O8Pt3Sn (C2/m)
functional: WC
mean electron effective mass: 1.52 electron masses

Ga2Al4AsSb5 (P3m1)
functional: DFT (PBEsol)
remark: doubtful: the gap is so narrow that the bands may be inverted
mean electron effective mass: 0.05 electron masses

ordered Cs0.5Rb0.5LiSe (P4mm)
functional: DFT (LDA)
mean electron effective mass: 0.25 electron masses

ordered Si0.25Sn0.25Ge0.5O2 (Imm2)
functional: DFT (PBEsol)
mean electron effective mass: 0.25 electron masses

BaSe3Sr5Te3 (Cm)
functional: r2SCAN+rVV10
remark: doubtful
mean electron effective mass: 0.37 electron masses

GePbS6Se2Zr2 (Cm)
functional: r2SCAN+rVV10
mean electron effective mass: 0.60 electron masses

Rb4Li4TeSe3 (I4mm)
functional: mBEEF
mean electron effective mass: 0.32 electron masses

Hg2I4BrCl (P1)
functional: DFT (LDA)
mean electron effective mass: 0.43 electron masses

Na2S4SnSr (I-42m)
functional: DFT (PBEsol)
mean electron effective mass: 0.34 electron masses

Al2As2BP (P3m1)
functional: rSCAN
mean electron effective mass: 0.17 electron masses

K2O4SiSr (I-42m)
functional: DFT (r2SCAN)
mean electron effective mass: 0.49 electron masses

ordered Mg0.5Zn3.5S3O (P3m1)
functional: DFT (PBEsol)
mean electron effective mass: 0.17 electron masses

Ba3SrZn2As2Sb2 (Pm)
functional: HLE17
mean electron effective mass: 0.30 electron masses

Ca2F7K3 (I4/mmm)
functional: DFT (PBEsol)
mean electron effective mass: 0.57 electron masses

zinc titanium nitride (I-42d)
functional: DFT (r2SCAN)
mean electron effective mass: 0.73 electron masses

ordered AlP0.25As0.75 (P3m1)
functional: DFT (r2SCAN)
mean electron effective mass: 0.35 electron masses

magnesium orthogermanate (Cmc21)
functional: DFT (LDA)
mean electron effective mass: 0.33 electron masses

Br3Cl3Na2Te (Cm)
functional: r2SCAN+rVV10
mean electron effective mass: 1.11 electron masses

Ba3O4Pd (I4/mmm)
functional: DFT (r2SCAN)
remark: doubtful
mean electron effective mass: 0.58 electron masses

ordered Mg0.5Hg0.25Zn0.25Se (I-42m)
functional: DFT (LDA)
mean electron effective mass: 0.11 electron masses

ordered Cs0.5Rb1.5Te (P-4m2)
functional: HSEsol
mean electron effective mass: 0.31 electron masses

ordered BeTe0.5S0.5 (P2/m)
functional: r2SCAN+D3(BJ)
mean electron effective mass: 0.48 electron masses

CdLuNO (Pmma)
functional: DFT (r2SCAN)
mean electron effective mass: 0.25 electron masses

ordered RbGaSe0.5Te1.5 (C2)
functional: r2SCAN+D3(BJ)+SOC
mean electron effective mass: 0.35 electron masses

BaCl6RbSb (P312)
functional: r2SCAN+rVV10
mean electron effective mass: 1.06 electron masses

Ca6SSe5 (C2/m)
functional: DFT (PBEsol)
remark: doubtful
mean electron effective mass: 0.38 electron masses

Cs2NaInI4 (P2/m)
functional: DFT (PBEsol)
mean electron effective mass: 0.51 electron masses

ordered Sc0.5Al0.5N (R-3m)
functional: DFT (PBEsol)
mean electron effective mass: 0.33 electron masses

AsGa6NP4 (R3)
functional: GAM
mean electron effective mass: 0.09 electron masses

Ag2CS3 (P21/m)
functional: HSEsol
mean electron effective mass: 0.44 electron masses

Br5In3Na2 (C2/m)
functional: DFT (r2SCAN)
remark: doubtful
mean electron effective mass: 0.41 electron masses

CaAg2Se2 (P-3m1)
functional: SCAN+rVV10
mean electron effective mass: 0.13 electron masses